First-principles data

As4 Ca1 Gd2 Th1 (#10), (10-1) slab by r2SCAN+rVV10 -> γ_surf 0.88 J m⁻²
thionyl fluoride (#14), (001) slab by r2SCAN+rVV10 -> γ_surf 0.10 J m⁻²
wurtzite InN (P63mc), (10-10) surface by r2SCAN+rVV10 -> γ_surf 1.64 J m⁻²
B4 Co1 Cr1 V3 (#8), (112) slab, no spin by DFT (r2SCAN) -> γ_surf 3.24 J m⁻²
C1 Ru3 Ta1 (#221), (211) slab by r2SCAN+rVV10 -> γ_surf 2.52 J m⁻²
Mo4RuSi3 (I4/mcm), (001) surface by DFT (r2SCAN) -> γ_surf 2.28 J m⁻²
chalcopyrite ZnGeSb2 (#122), (111) slab by DFT (r2SCAN) (remark: may be polar) -> γ_surf 0.63 J m⁻²
Ba6 Hf1 O8 (#225), (111) slab by DFT (r2SCAN) -> γ_surf 0.69 J m⁻²